At the r2SCAN+rVV10 level, HfO2 with the monoclinic P21/c structure, Nd acceptors on 18.8% of the cation sublattice, O-site vacancies (4.69%) providing charge compensation (stress-free, Hf26Nd6O61 SQS supercell, one configuration) (remark: not checked against measurements; the polar phase is strongly distorted) shows an energy relative to the polar Pca21 phase of 8.1 meV per formula unit.
According to HSE06 on r2SCAN+rVV10 geometries, the antipolar Pbca polymorph of HfO2 co-substituted with gadolinium (6.25% of metal sites) and cerium (3.12% of metal sites) and compensated by oxygen vacancies (1.56% of oxygen sites) (stress-free, Hf29Gd2CeO63 SQS supercell, one configuration) (remark: not checked against measurements) has an energy relative to the polar Pca21 phase of -8.3 meV per formula unit.
At the PBEsol level, In:HfO2 in the non-polar Pbcn phase, with In on 18.8% of cation sites and compensating V_O on 4.69% of O sites (stress-free, Hf26In6O61 SQS supercell, one configuration) (remark: not checked against measurements) shows an energy relative to the polar Pca21 phase of 93.7 meV per formula unit.
According to HSE06 on r2SCAN+rVV10 geometries, Sn-doped t-ZrO2 (P42/nmc) with 3.12% cation substitution and 3.12% of O sites vacant, the vacancies left uncompensated (stress-free, Zr31SnO62 SQS supercell, one configuration) (remark: the same calculation in r2SCAN+rVV10 missed its lab check) has an energy relative to the polar Pca21 phase of 8.1 meV per formula unit.